Simulation summary

We ran PET-MAD-S 1.6 (machine-learned potential) on a (010) slab of orthorhombic SnZnSc (Pnma, #62) (t_film = 8.6 Å) and found that its surface energy per unit area is 1.17 J/m^2.